[LC-ωPBE-D3(BJ)/SMD//B3LYP-D4] breaking of the In-O bond in a cluster model of In2O3, InCl2(H2O)-OIn(OH)2(H2O), by HF with H3O⁺ participation in the aqueous phase, 3 further explicit waters, etchant at 1 mol/L, its parts already together, a path on which the metal first binds the new group (remark: this method missed its lab check; the change with temperature is unreliable; the metal has fewer neighbors than in many solids, so may react far more easily than its film; the metal may hold too few waters; ωB97M-V's barriers on metals are below measured ones; forms with a further bridge, which can be much lower, were left out): log₁₀(k_TST/s⁻¹) per bond (80 °C, [preassociated etchant] = 1 M) = 6.4
[PBE0-D3(BJ)/SMD//B3LYP-D4] neutral Ti–O bond hydrolysis in Ti(OH)3–OTi(OH)3 (TiO2 cluster model) in water, 1 further explicit water, in pure water, hydrolysis (remark: this method missed its lab check; the change with temperature is unreliable; the metal has fewer neighbors than in many solids, so may react far more easily than its film; the metal may hold too few waters; ωB97M-V's barriers on metals are below measured ones; forms with a further bridge, which can be much lower, were left out): decadic logarithm of the Eyring–Polanyi rate per bond in s⁻¹ at 80 °C in neat water = 4.2, decadic logarithm of the Eyring–Polanyi rate per bond in s⁻¹ at 160 °C in neat water = 4.3
[r2SCAN-D4/SMD//B3LYP-D4] the aqueous cleavage of the Sn-O bond of Sn(OH)3-OSn(OH)3 (a cluster model of SnO2) by H3PO4, 3 further explicit waters, etchant at 1 mol/L, a path on which the metal first binds the new group (remark: this method missed its lab check; the change with temperature is unreliable; the metal has fewer neighbors than in many solids, so may react far more easily than its film; the metal may hold too few waters; ωB97M-V's barriers on metals are below measured ones; forms with a further bridge, which can be much lower, were left out): lg(k/s⁻¹) per bond from Eyring theory at 80 °C and c(etchant) = 1 mol/L = 5.8, lg(k/s⁻¹) per bond from Eyring theory at 160 °C and c(etchant) = 1 mol/L = 7.2
[LC-ωPBE-D3(BJ)/SMD//B3LYP-D4] aqueous Si–H bond cleavage in SiH3-H by H2O with the assistance of NH3, 3 further explicit waters, etchant at 1 mol/L, associative path (remark: this method missed its lab check; the change with temperature is unreliable; rough, as its top isn't a saddle): lg(k/s⁻¹) per bond from Eyring theory at 80 °C and c(etchant) = 1 mol/L = -2.3
[DLPNO-CCSD(T)/CBS//B3LYP-D4 plus ωB97M-V/SMD solvation] HO2⁻-mediated oxidation of the Si-Si bond of SiH3-SiH3 (cluster model for Si) in water, 1 further explicit water, etchant at 1 mol/L, multistep oxidation (remark: this method missed its lab check; the change with temperature is unreliable; with so few waters the barrier may be far off): lg(k/s⁻¹) per bond from Eyring theory at 80 °C and c(etchant) = 1 mol/L = 7.2
[ωB97M-V/C-PCM//B3LYP-D4] aqueous oxidation of the Ge-Ge bond of GeH3-GeH3 (a cluster model of germanium) by H2O2 with NH3, 3 further explicit waters, etchant at 1 mol/L, its parts already together, one-step oxidation (remark: this method missed its lab check; the change with temperature is unreliable; ωB97M-V's barriers for Ge and SiGe are far above those from measured etch rates): log₁₀(k_TST/s⁻¹) per bond (80 °C, [preassociated etchant] = 1 M) = -10.3
[LC-ωPBE-D3(BJ)/SMD//B3LYP-D4] HF-mediated Si-H bond rupture of SiF3-H with H3O⁺, in water, 3 further explicit waters, etchant at 1 mol/L, its parts already together, associative path (remark: this method missed its lab check; the change with temperature is unreliable): log₁₀(k_TST/s⁻¹) per bond (80 °C, [preassociated etchant] = 1 M) = 0.1
[PBE0-D3(BJ)/SMD//B3LYP-D4] GeH(OH)2–SiH3 + H2O (aqueous Ge–Si cleavage assisted by NH3, SiGe cluster model), 3 further explicit waters, etchant at 1 mol/L, associative path (remark: this method missed its lab check; the change with temperature is unreliable; ωB97M-V's barriers for Ge and SiGe are far above those from measured etch rates): lg(k/s⁻¹) per bond from Eyring theory at 80 °C and c(etchant) = 1 mol/L = -5.6
[r2SCAN-D4/SMD//B3LYP-D4] F⁻-mediated aqueous Si-O bond scission in Si(OH)3-OSi(CH3)3, modelling a silylated oxide or a low-k film, 3 further explicit waters, etchant at 1 mol/L, associative path (remark: this method missed its lab check; the change with temperature is unreliable): lg(k/s⁻¹) per bond from Eyring theory at 80 °C and c(etchant) = 1 mol/L = 1.5
[r2SCAN-D4/SMD//B3LYP-D4] the aqueous cleavage of the Si-Si bond of SiH-Si at a corner of a ten-atom cage cut from silicon and capped with H, as on a (111) face (a cluster model of silicon) by OH⁻, 3 further explicit waters, etchant at 1 mol/L, associative path (remark: this method missed its lab check; the change with temperature is unreliable): lg(k/s⁻¹) per bond from Eyring theory at 80 °C and c(etchant) = 1 mol/L = 3.0
[r2SCAN-D4/SMD//B3LYP-D4] the aqueous cleavage of the Si-O bond of Si(C6H5)(OH)2-OSiH3 (a cluster model of a low-k film or a silane's monolayer) by OH⁻, 3 further explicit waters, etchant at 1 mol/L, associative path (remark: this method missed its lab check; the change with temperature is unreliable): lg(k/s⁻¹) per bond from Eyring theory at 80 °C and c(etchant) = 1 mol/L = 5.8
[ωB97M-V/C-PCM//B3LYP-D4] H3O⁺-assisted hydrolysis of Zr(OH)F2–OZr(OH)3 (a cluster mimicking ZrO2) at the Zr–O bond in water, 3 further explicit waters, etchant at 1 mol/L, hydrolysis (remark: this method missed its lab check; the change with temperature is unreliable; the metal has fewer neighbors than in many solids, so may react far more easily than its film; the metal may hold too few waters; ωB97M-V's barriers on metals are below measured ones; forms with a further bridge, which can be much lower, were left out): lg(k/s⁻¹) per bond from Eyring theory at 80 °C and c(etchant) = 1 mol/L = 2.5, lg(k/s⁻¹) per bond from Eyring theory at 160 °C and c(etchant) = 1 mol/L = 4.3
[PBE0-D3(BJ)/SMD//B3LYP-D4] aqueous cleavage of the Zn-O bond of Zn(OH)(H2O)2-OIn(OH)2(H2O) (a cluster model of an oxide of In, Ga, Zn or Sn, such as IGZO or ITO) by HF with H3O⁺, 3 further explicit waters, etchant at 1 mol/L, its parts already together, a path on which the metal first binds the new group (remark: this method missed its lab check; the change with temperature is unreliable; the metal has fewer neighbors than in many solids, so may react far more easily than its film; the metal may hold too few waters; ωB97M-V's barriers on metals are below measured ones; forms with a further bridge, which can be much lower, were left out): log₁₀(k_TST/s⁻¹) per bond (80 °C, [preassociated etchant] = 1 M) = 8.6
[PBE0-D3(BJ)/SMD//B3LYP-D4] Si(C2H5)(CH3)2-OSiH3 cluster (model of a silylated oxide or low-k film) undergoing Si-O bond scission by water with H3PO4 assistance in aqueous solution, 3 further explicit waters, etchant at 1 mol/L, direct path with no adduct (remark: this method missed its lab check; the change with temperature is unreliable): lg(k/s⁻¹) per bond from Eyring theory at 80 °C and c(etchant) = 1 mol/L = -3.9, lg(k/s⁻¹) per bond from Eyring theory at 160 °C and c(etchant) = 1 mol/L = -2.7
[PBE0-D3(BJ)/SMD//B3LYP-D4] wet chemical oxidation of the Si-Ge bond in SiGe (cluster model Si(GeH3)(OH)2-GeH3) by HO2⁻ in water, 4 further explicit waters, etchant at 1 mol/L, multistep oxidation (remark: this method missed its lab check; the change with temperature is unreliable; ωB97M-V's barriers for Ge and SiGe are far above those from measured etch rates): lg(k/s⁻¹) per bond from Eyring theory at 80 °C and c(etchant) = 1 mol/L = 6.0
[LC-ωPBE-D3(BJ)/SMD//B3LYP-D4] cleavage of the Si–Si bond in the Si cluster model SiH(SiH3)2-SiH3 by HF in water, 6 further explicit waters, etchant at 1 mol/L, direct path with no adduct (remark: this method missed its lab check; the change with temperature is unreliable): lg(k/s⁻¹) per bond from Eyring theory at 80 °C and c(etchant) = 1 mol/L = -8.3